Simulation summary

Task: estimate the HSE06 hybrid DFT result for CuIn3Sb2Te2 (P-4m2) (-3% uniaxial strain along [100]).
Answer: calculated smallest direct gap 0.452 eV